DFT results

amorphous SiO2 with 4.1 OH groups per square nanometer, reaction O-H* + SiMe3(OEt) → O-SiMe3* + EtOH (first ligand exchange), A = 1.45 nm² per surface cell
functional: ωB97M-V//r2SCAN+rVV10 with a CCSD(T) cluster correction
remark: not checked against measurements; one patch of a glass that a learned potential made
energy of adsorption before reaction, with negative values for bound states: -1.03 eV
reaction energy with both reactants and products at infinite separation: -0.50 eV
reaction energy from separated reactants to adsorbed products, before desorption: -1.16 eV
product desorption energy: 0.67 eV